DFT results

A15 Nb3Ge, ε_biax = -1% in the (111) plane; DFT (r2SCAN) (remark: doubtful: the cells may differ in a second way, such as a distortion that only some of them made, so their differences needn't come from the stated change); electronic density of states near the Fermi level (within about 0.2 eV) 1.241 states/eV per atom; energy relative to the unstrained structure 1.026 meV/atom; average in-plane normal stress (+ tensile, − compressive) -2.082 GPa